Calculated properties

Q: What does r2SCAN give for SrCaAuSi3 in No. 69?
A: The ħω_p is 1.89 eV, the Fermi velocity vF (rms) is 5.12 ×10⁵ m/s, the ρλ is 71.4 ×10⁻¹⁶ Ω m², the min. plasma freq. is 1.49 eV, the maximum Drude plasma frequency is 2.38 eV and the product of resistivity and electron mean free path along the most favourable axis is 46.8 ×10⁻¹⁶ Ω m².